Computed values

When Al1 As4 Cu1 Ge2 (I-4) is calculated with HSE06 with spin-orbit coupling, the Eg,dir − Eg (HSE06+SOC) is 0.07 eV and the HSE06 band gap reduction due to spin-orbit coupling is 0.08 eV. We ran HSE06 with spin-orbit coupling on Li2CuAlAs2 (Ibam) and found that its Eg,dir − Eg (HSE06+SOC) is 0.46 eV and its HSE06 band gap reduction due to spin-orbit coupling is 0.02 eV.